Calculated properties

compound	system	theory	remark	C 1s XPS binding energy referred to the vacuum level of the surface before adsorption and calibrated to a single measured peak [eV]
am-SiO₂ with a surface OH concentration of 4.1 per nm²	C atom (in a molecule with no bond to the surface; bonded to 3 H and O) of intact adsorbed SiMe3(OMe), surface coverage 0.69 nm⁻²	r2SCAN ΔSCF on r2SCAN+rVV10 geometries	its lab check passed, but had no case like this; one small patch, and a learned potential made the glass; the surface is metastable, as it has a lower form	291.74